## ordered ZnSe₀.₅Te₀.₅ (P3m1)
optB88-vdW results
hole mass (harmonic mean over directions): 0.218 m_e

## HfZrRh2Sb2 (R3m)
WC results
hole mass (harmonic mean over directions): 0.405 m_e

## CuMg2AlS4 (I-4)
r²SCAN results
remark: doubtful
hole mass (harmonic mean over directions): 1.855 m_e

## Ca₂SrWO₆ (C2/m)
HSE06 results
remark: doubtful
hole mass (harmonic mean over directions): 2.699 m_e